Calculated properties

[r2SCAN] a-InGaZnO4, O atom (bonded to 3 In; 2.80 Å from the defect) at an O vacancy holding one H (charge +1; as H on metal; the missing O was bonded to 2 In and 1 Ga; nearest metals Ga at 1.9 Å, In at 2.1 Å, In at 2.7 Å, In at 3.5 Å and In at 3.6 Å) (remark: such values missed their lab check; a learned potential made the glass): quadrupole coupling C_Q of ¹⁷O = 5.28 MHz, field-gradient asymmetry η = 0.63